[DFT (r2SCAN)] Zr12O23(011) surface (space group P1): surface energy = 1.28 J/m2
[QSGW] zinc-blende CdTe (space group F-43m): computed band gap = 2.04 eV [observed: band gap 1.5 eV (zinc blende)]